{"formula": "HCl-exposed a-HfO2 (initially 6.7 OH/nm²), HCl uptake 3.3 nm⁻²", "case": "1.20 nm² cell", "xc": "HSE06//r2SCAN+rVV10", "remark": "a rebuilt layer, which a real surface needn't reach; one patch of a glass that a learned potential made", "vacuum potential energy step change from the unmodified surface, relative to the deep-slab potential [eV]": 0.86}